DFT results

[hybrid DFT (HSE06)] zincblende Si₀.₅Ge₀.₅, Ni at the Si position, ordered compound, not a random alloy, M_tot(q = +1) = 1 μB, M_tot(q = 0) = 2 μB (remark: the same atoms are lower as another defect; the spin is unsure; such energies were too low in their lab check): vertical emission energy if radiative (electron capture at charge +1) = 0.98 eV, vertical photoionization energy (hole release from charge +1) = 0.11 eV
[r²SCAN-D4//ωB97X-D3(BJ)] the gas-phase dissociative electron attachment e⁻ + Si(CH2tBu)(OMe)3 → Si(CH2tBu)(OMe)2⁻ + OCH3 (remark: not checked against measurements): thermochemical threshold energy at 0 K = 3.82 eV
[PBEsol ΔSCF on r²SCAN+rVV10 geometries] bare Co(0001), Cl atom (in Cl2Si; bonded to Si; one of 2 alike) of reacted SiCl4 (split into Cl2Si (on Co) and 2 × Cl (on Co)), coverage 1.19 per nm² (remark: its lab check passed, but had no case like this; other products may be lower): core-level Cl 2p3/2 binding energy (from the Fermi level, calibrated to one measured line) = 198.92 eV
[r²SCAN+rVV10] Rh(111) with 4.0×10¹⁴ cm⁻² Br adsorbed on the terrace, etch step *RhBr + *Br → RhBr2(g) (the Rh is an adatom, and takes Br from the terrace), surface unit cell of 0.99 nm² (remark: r2SCAN+rVV10's magnetism here may be an artefact): Rh-Br distance at the transition state (a bond that the reaction forms) = 3.30 Å, Rh-Br distance at the transition state (a bond that the reaction breaks, shortest of 3) = 2.48 Å, Rh-Br distance at the transition state (a bond that the reaction breaks, longest of 3) = 4.00 Å, lower bound on the transition state's imaginary frequency = 44 cm-1